Computed values

Within DFT (PBEsol), a (010) slab of NbW (about 11 Å thick ({100} on the underlying cubic axes), with Mo for the outermost W) is found to have an average DOS within approximately ±0.2 eV of the Fermi level of 0.887 states/eV per atom.
Fe4As3PSe4 (space group P1) was studied in MACE-MPA-0 (machine-learned potential), where its transverse wave speed c$_T$ in a polycrystalline solid equals 3.728 km/s and its Debye temperature derived from elastic moduli equals 492.0 K.